First-principles data

Task: estimate the r2SCAN-D4//ωB97X-D3(BJ) result for the gas-phase dipolar dissociation TiCl<sub>3</sub>(NC<sub>4</sub>H<sub>8</sub>) + e⁻ → TiCl<sub>3</sub>⁻ + NC<sub>4</sub>H<sub>8</sub>⁺ (rearranged) + e⁻ (ligand: pyrrolidino) (remark: not checked against measurements).
Answer: thermodynamic energy threshold E<sub>thr</sub> at 0 K 6.73 eV

Task: estimate the r2SCAN-D4//ωB97X-D3(BJ) result for the gas-phase dissociative ionization e⁻ + Nb(NtBu)(NEt2)3 → Nb(NtBu)(NEt2)2⁺ (rearranged) + NEt2 + 2 e⁻ (remark: not checked against measurements).
Answer: thermodynamic energy threshold E<sub>thr</sub> at 0 K 8.76 eV

Q: What does binary-encounter-Bethe (BEB) theory on Hartree-Fock orbitals with an ωB97M-V threshold give for gaseous Y(MeCp) (name: (methylcyclopentadienyl)yttrium) (remark: not checked against measurements; Hartree-Fock's electronic state may differ from DFT's; a ground state's spin is unsure)?
A: The total electron impact ionisation cross-section at 50 eV is 19.1 Å², the total electron impact ionisation cross-section at 70 eV is 19.2 Å², the total electron impact ionisation cross-section at 100 eV is 18.1 Å², the total electron impact ionisation cross-section at 200 eV is 13.8 Å², the total electron impact ionisation cross-section at 500 eV is 7.93 Å² and the total electron impact ionisation cross-section at 1000 eV is 4.77 Å².

Task: estimate the ωB97X-D3(BJ) result for gaseous GaMe(NCO) (name: (isocyanato)(methyl)gallium).
Answer: zero-point energy 1.323 eV, lowest normal-mode frequency (harmonic) 56 cm-1 and maximum harmonic vibrational wavenumber 3189 cm-1

Task: estimate the RPBE//rev-vdW-DF2 result for the surface reaction Al(CH<sub>3</sub>)<sub>3</sub>* + Ti(CH<sub>3</sub>)Cl<sub>3</sub>* → Al(CH<sub>3</sub>)<sub>3</sub>Cl* + Ti(CH<sub>3</sub>)Cl<sub>2</sub>* on the Al-terminated γ-TiAl(110) surface (remark: close to its periodic image, so may depend on the cell's size; only an estimate, as no saddle converged; further bonds break past the saddle).
Answer: E<sub>act</sub> vs. separately adsorbed reactants 1.67 eV

Task: estimate the RPBE//rev-vdW-DF2 result for the gas-to-solid reaction forming one WSi<sub>2</sub>(s) from WCl<sub>6</sub>(g) and 5 SiH<sub>4</sub>(g), with 3 SiCl<sub>2</sub>(g) and 10 H<sub>2</sub>(g) as by-products (remark: this method missed its lab check, putting depositions too far uphill).
Answer: electronic contribution to the reaction energy -0.42 eV, reaction free energy at 200 °C with each gas at 1 bar -5.02 eV, reaction free energy at 300 °C with each gas at 1 bar -5.89 eV and reaction free energy at 400 °C with each gas at 1 bar -6.77 eV

Q: What does r2SCAN on r2SCAN+rVV10 geometries give for the reaction As-As + H2O → As-OH + H-As of one molecule with one As-As bond in As<sub>2</sub>Se<sub>3</sub> glass (min. found across such bonds) (remark: the same calculation in r2SCAN+rVV10 missed its lab check on reaction energies; a learned potential made the glass)?
A: The ΔE<sub>r</sub> with respect to the isolated gas molecule and the empty glass host (exothermic if < 0) is 0.48 eV.

Q: What does HSE06 ΔSCF on r2SCAN+rVV10 geometries give for an O atom (bonded to H and C, and to Si of the surface) of intact adsorbed EtOH on bare Si(100), with buckled dimers (p(2×2)) (coverage 0.85 per nm²) (remark: not checked against measurements)?
A: The core-level O 1s binding-energy shift (relative to O bonded to H and C in gaseous EtOH) is 1.11 eV.

Task: estimate the r²SCAN result for charge-compensated Sr-doped HfO<sub>2</sub>, space group Pbcn (No. 60), 3.12% cation-site doping, 1.56% of O sites vacant (stress-free, Hf<sub>31</sub>SrO<sub>63</sub> SQS supercell, one configuration) (remark: not checked against measurements).
Answer: short lattice constant of the pseudocubic cell 4.925 Å, intermediate pseudocubic lattice constant 5.234 Å and longest pseudocubic axis 5.725 Å

Q: What does PBEsol on r2SCAN+rVV10 geometries give for perovskite BaTiO<sub>3</sub> with 1 Ba substituting for Ti and 1 O vacancy per 8 formula units (most favorable arrangement found, cell and ions relaxed, space group Cm (No. 8), referred to pseudo-cubic axes a ≤ b ≤ c) (remark: not checked against measurements)?
A: The mean Born dynamical charge of oxygen in the a direction is -2.65 e, the average Z*<sub>bb</sub>(O) is -2.65 e and the ⟨Z*<sub>cc</sub>⟩ of O is -2.41 e.

Q: What does ωB97M-V//r2SCAN+rVV10 give for Ge(OMe)4 adsorbed on α-cristobalite SiO2(101) with 4.9 single silanols per nm² (coverage 0.61 per nm², intact) (remark: the same calculation in r2SCAN+rVV10 missed its lab check)?
A: The adsorption energy, defined as E(adsorbate/surface) − E(surface) − E(free adsorbate) is -1.14 eV.

Task: estimate the scalar-relativistic Hartree-Fock result for a free pair of neutral boron and chlorine atoms (lowest-energy state found, with respect to the isolated atoms) (remark: not checked against measurements).
Answer: two-body interaction energy at 0.07 Å separation 10975.7 eV, two-body interaction energy at 0.1 Å separation 6514.4 eV, two-body interaction energy at 0.125 Å separation 4590.3 eV, two-body interaction energy at 0.15 Å separation 3407.7 eV, two-body interaction energy at 0.2 Å separation 2081.9 eV and two-body interaction energy at 0.25 Å separation 1367.4 eV

Task: estimate the r2SCAN+rVV10 result for a free-standing (110) film of 8 cation layers cut from polar orthorhombic (Pca21) HfO2 (polar axis c, with 2 H2O taken up on each face per 36 Å² cell) (remark: not checked against measurements).
Answer: polar displacement ratio u<sub>mid</sub>/u<sub>bulk</sub> (mid-film component along u<sub>bulk</sub>) 94 %, absolute in-plane polar displacement of the cations with respect to the anions at mid-film 0.270 Å and magnitude of the out-of-plane cation off-centering relative to the anions at the slab center 0.000 Å

Q: What does rev-vdW-DF2//PBE0-D3(BJ) give for the gas-phase reaction SiI3OC(CH3)(CHC(CH3)(O)) → CH3CCC(CH3)O + SiI3OH (remark: not checked against measurements)?
A: The ΔH<sub>r</sub>(T = 298 K) is 157.3 kJ/mol.

Q: What does HSE06 on r2SCAN geometries give for an O atom (bonded to 1 In and 2 Ga at 1.83 to 2.08 Å) in amorphous indium gallium zinc oxide with an atomic ratio of In:Ga:Zn = 3:2:1 (defect-free, melt-quenched sample 2) (remark: such values missed their lab check; a learned potential made the glass)?
A: The C_Q(¹⁷O) is 5.16 MHz.

Q: What does transition-state theory on optB88-vdW//r2SCAN+rVV10 give for the reaction AlCl3 → AlCl2* + Cl* at a full inhibitor layer of aniline (bound by aniline → C6H6N* + ½ H2; 2.0 per nm²), less one molecule per cell, on bare W(110) slab (at a gas pressure of 10 Pa, in a 1.48 nm² simulation cell) (remark: not checked against measurements; with estimated vibrations)?
A: The log k (base 10, k in s⁻¹) for the surface reaction from the adsorbed state at 250 °C is 12.5.

Task: estimate the r²SCAN result for V_O defect in amorphous In-Ga-Zn oxide, In/Ga/Zn = 3/1/1 (31 potential electron traps sampled, Fermi level at the conduction band bottom) (remark: a learned potential made the glass; not checked against measurements).
Answer: site fraction with stable q = +2 97 % and site fraction with stable q = 0 3 %

Task: estimate the LAK on r2SCAN geometries result for an O atom (neighbours Ga at 1.85 Å (which has 4 O), Ga at 1.89 Å (4 O), In at 2.03 Å (4 O); 2.65 Å from the defect) at an O vacancy (charge +1; the missing O was bonded to 1 In and 2 Ga; nearest metals Ga at 2.2 Å, In at 2.3 Å, Ga at 2.9 Å, In at 2.9 Å and Zn at 3.6 Å) in InGaZnO<sub>4</sub> in the amorphous phase (remark: a learned potential made the glass; this form is never the stable one in HSE06).
Answer: s-projected atomic spin population (PAW sphere) 0.009 electrons and α minus β p-electron population in the atom's PAW sphere 0.057 electrons

Task: estimate the r2SCAN+rVV10 result for the removal of one surface atom as SnCl4(g) on initially bare (110)-oriented rutile SnO<sub>2</sub> after a surface uptake of 7.0 × 10¹⁴ HCl/cm² (lateral cell area of 1.29 nm²) (remark: not checked against measurements; a rebuilt layer, which a real surface needn't reach; an upper bound; sensitive to the slab's thickness).
Answer: minimum removal energy over the sites sampled, any ligands coming from the surface 4.14 eV

Task: estimate the ωB97M-V/SMD//B3LYP-D4 result for F⁻-induced rupture of the Si–Si bond in the model SiGe cluster SiH<sub>2</sub>(OH)-Si(SiH<sub>3</sub>)<sub>2</sub>GeH<sub>3</sub> in water (3 extra explicit H2O, [etchant] = 1 M, associative pathway) (remark: this method missed its lab check).
Answer: G<sub>rel</sub> of the reactant complex (RC) at 25 °C, with the infinitely separated reactants set to zero 19.0 kJ/mol, G<sub>rel</sub> of the 1st TS (forming Si–F bond, 25 °C, zero at separated reactants) 33.5 kJ/mol, ΔG of the first intermediate (adduct) vs. separated reactants at 25 °C 28.7 kJ/mol, G<sub>rel</sub> of intermediate 2 after bond scission and attachment of a new group to the center (25 °C, reference: separated reactants) 10.3 kJ/mol, Gibbs free energy of TS3 (H transfer) relative to the separated reactants at 25 °C 25.9 kJ/mol and Gibbs energy ΔG of the post-reactive complex relative to the reactants at infinite separation (25 °C) -50.7 kJ/mol

Task: estimate the r2SCAN on r2SCAN+rVV10 geometries result for an unsupported (-111) nanosheet comprising 6 cationic layers of m-HfO<sub>2</sub> (P21/c) (bare, doped with 1 Al for Hf and 1 interstitial H per 44 Å² cell, dopants in the second cation layer) (remark: not checked against measurements).
Answer: reaction energy for Al doping that consumes corundum and H<sub>2</sub>O and yields monoclinic HfO<sub>2</sub> 0.878 eV per Al and doping-induced change in the vacuum level difference (dopant-side surface minus opposite surface) 0.16 eV

Task: estimate the ωB97X-D3(BJ) result for ZrF<sub>4</sub> + Al(CH<sub>3</sub>)<sub>2</sub>Cl → ZrClF<sub>3</sub> + Al(CH<sub>3</sub>)<sub>2</sub>F (gas-phase ligand exchange).
Answer: reacting Zr-F bond length in reactant 1 1.90 Å, Mayer bond index for the Zr-F bond that reacts in the first reactant 0.92, net charge on the Zr atom in reactant 1 by Hirshfeld partitioning 1.06 e, Al–Cl interatomic distance for the bond undergoing reaction in the second reactant 2.11 Å, Mayer's bond order for the reacting aluminum-chlorine bond in the second-listed reactant 1.14 and charge on the aluminum centre in the second reactant by Hirshfeld partitioning 0.58 e

Task: estimate the LAK on r2SCAN geometries result for a Ga atom (bonded to 4 O; 3.66 Å from the defect) at interstitial H (charge -1; as a hydroxyl; nearest metals In at 2.6 Å, In at 2.6 Å, In at 3.2 Å, Ga at 3.2 Å and In at 3.3 Å) in amorphous ternary oxide containing indium and gallium in a mole ratio of 3 to 1 (remark: such values missed their lab check; a learned potential made the glass; it may ionize in a larger cell; metals trap two of the electrons, and in HSE06 such forms are almost never as stable as charge +1).
Answer: ⁷¹Ga quadrupolar coupling constant C_Q -14.5 MHz

Q: What does PBE0-D3(BJ)//ωB97X-D3(BJ) give for the reactant complex of the gas-phase reaction CoCp(CO) + Si(OH)2(OSiH3)2 → CoH(OSi(OH)(OSiH3)2)Cp(CO) (triplet; second reactant: a molecular model of a geminal silanol; surface modeled: silica) (remark: not checked against measurements)?
A: The enthalpy change from the free reactants at 298 K is -40.1 kJ/mol.